Si(100)-2×1 fully covered by Cl-Si-Si-Cl dimers, one impact of a neutral 25 eV F atom, vertical incidence, aimed 0.1 Å from the highest Si, line passing 0.75 Å from an Cl at z = +1.9 Å and 0.10 Å from an Si at z = 0 (z up from the top), slab 0 K, at the projectile's peak force by RPBE on r2SCAN geometries (remark: not checked against measurements; one trajectory, not a mean) → potential energy relative to the slab at rest and the projectile at infinity 9.72 eV